Simulation summary

YPuI6 (space group C2) was studied in r2SCAN+rVV10 shifted to the HSE06 gap, where its absorption threshold for vertical transitions at α = 1 μm⁻¹ equals 3.02 eV, its theoretical blueshift of the absorption onset from the bandgap equals 0.33 eV, its absorption threshold for vertical transitions at α = 10 μm⁻¹ equals 4.64 eV, its direct contribution to the absorption coefficient at 589 nm equals 0.00 per μm and its theoretical maximum power conversion efficiency of a 0.5 μm thick solar cell from direct absorption equals 2.6 %.
Within r2SCAN+U shifted to the HSE06 gap, Li3Co4O8 (space group R-3m) is found to have an absorption threshold for vertical transitions at α = 1 μm⁻¹ of 2.79 eV, a theoretical blueshift of the absorption onset from the bandgap of 0.17 eV, an absorption threshold for vertical transitions at α = 10 μm⁻¹ of 3.15 eV, a direct contribution to the absorption coefficient at 589 nm of 0.00 per μm and a theoretical maximum power conversion efficiency of a 0.5 μm thick solar cell from direct absorption of 6.2 %.
UCl3F (space group C2/m) was studied in r2SCAN+rVV10 shifted to the HSE06 gap, where its absorption threshold for vertical transitions at α = 1 μm⁻¹ equals 3.16 eV, its theoretical blueshift of the absorption onset from the bandgap equals 0.07 eV, its absorption threshold for vertical transitions at α = 10 μm⁻¹ equals 5.06 eV, its direct contribution to the absorption coefficient at 589 nm equals 0.00 per μm and its theoretical maximum power conversion efficiency of a 0.5 μm thick solar cell from direct absorption equals 2.9 %.
Within r2SCAN shifted to the HSE06 gap, Rb2PbSi2O7 (space group C2/c) is found to have an absorption threshold for vertical transitions at α = 1 μm⁻¹ of 4.25 eV, a theoretical blueshift of the absorption onset from the bandgap of 0.53 eV, an absorption threshold for vertical transitions at α = 10 μm⁻¹ of 4.63 eV, a direct contribution to the absorption coefficient at 589 nm of 0.00 per μm and a theoretical maximum power conversion efficiency of a 0.5 μm thick solar cell from direct absorption of 0.0 %.
Within r2SCAN+rVV10 shifted to the HSE06 gap, SnClF3 (space group R-3) is found to have an absorption threshold for vertical transitions at α = 1 μm⁻¹ of 3.97 eV, a theoretical blueshift of the absorption onset from the bandgap of 0.18 eV, an absorption threshold for vertical transitions at α = 10 μm⁻¹ of 5.71 eV, a direct contribution to the absorption coefficient at 589 nm of 0.00 per μm and a theoretical maximum power conversion efficiency of a 0.5 μm thick solar cell from direct absorption of 0.0 %.
Within r2SCAN shifted to the HSE06 gap+SOC, Rb2Cr2UO10 (space group P-1) is found to have an absorption threshold for vertical transitions at α = 1 μm⁻¹ of 3.77 eV, a theoretical blueshift of the absorption onset from the bandgap of 0.03 eV, an absorption threshold for vertical transitions at α = 10 μm⁻¹ of 4.19 eV, a direct contribution to the absorption coefficient at 589 nm of 0.00 per μm and a theoretical maximum power conversion efficiency of a 0.5 μm thick solar cell from direct absorption of 0.3 %.
SrHfSiO5 (space group C2/c) was studied in r2SCAN shifted to the HSE06 gap, where its absorption threshold for vertical transitions at α = 1 μm⁻¹ equals 6.83 eV, its theoretical blueshift of the absorption onset from the bandgap equals 0.36 eV, its absorption threshold for vertical transitions at α = 10 μm⁻¹ equals 7.17 eV, its direct contribution to the absorption coefficient at 589 nm equals 0.00 per μm and its theoretical maximum power conversion efficiency of a 0.5 μm thick solar cell from direct absorption equals 0.0 %.
Within r2SCAN+U shifted to the HSE06 gap, Mg3Fe2O5 (space group P-1) is found to have an absorption threshold for vertical transitions at α = 1 μm⁻¹ of 3.29 eV, a theoretical blueshift of the absorption onset from the bandgap of 0.27 eV, an absorption threshold for vertical transitions at α = 10 μm⁻¹ of 5.49 eV, a direct contribution to the absorption coefficient at 589 nm of 0.00 per μm and a theoretical maximum power conversion efficiency of a 0.5 μm thick solar cell from direct absorption of 1.8 %.